We ran HISS+SOC on Cs2KLa3Te6 (C2/m) and found that its calculated electronic band gap is 2.2 eV.
When Cu2LuLaO2Se2 (P4mm) (-0.8% uniaxial deformation along [100]) is calculated with HSE06, the calculated minimum direct band gap is 2.129 eV.
We ran GW (G₀W₀@r²SCAN) on Ca4CsAs3 (P4/mmm) and found that its calculated minimum direct band gap is 1.948 eV.
We ran RPA@r²SCAN on InCuAgSc (F-43m) and found that its formation energy from the elements is -0.3 eV/atom.
When CaNiZnAl2 (I4mm) is calculated with PBEsol+SOC, the calculated electronic band gap is 0.0 eV.
When Ga3Co4Mn (R-3m) is calculated with PET-OMat-S (machine-learned potential) (remark: without LO-TO splitting), the ω_max(Γ) is 255 1/cm.
We ran HSE06 on AgLa2Si (Pmmm) and found that its calculated electronic band gap is 0.0 eV.
When Ga5P2As2Sb (I-4m2) is calculated with r2SCAN, the lowest optical-branch frequency at the BZ center (negative for an imaginary mode) is 55.69 1/cm, the κ_l,avg (300 K) is 26.55 W/(m·K), the κ_L (⊥ c, 300 K) is 31.01 W/(m·K) and the isotropic average of the lattice thermal conductivity tensor at 300 K in the absence of isotopic disorder is 27.19 W/(m·K).